## Al6 Ta1 W1 (P4/mmm, No. 123)
r²SCAN+SOC results
DOS near E_F (about ±0.2 eV): 0.408 states/eV per atom

## Al5 Ir1 Ni2 Ru2 (P4mm, No. 99), +0.75% (001) biaxial strain
PBE results
DOS near E_F (about ±0.2 eV): 0.444 states/eV per atom

## RuMoN2 (P-3m1)
PBE results
DOS near E_F (about ±0.2 eV): 0.865 states/eV per atom
average Fermi velocity: 3.648 10⁵ m/s

## Cr1 Mo2 N4 W1 (P3m1, No. 156), -1% (0001) biaxial strain
LDA (VWN) results
remark: doubtful
DOS near E_F (about ±0.2 eV): 0.487 states/eV per atom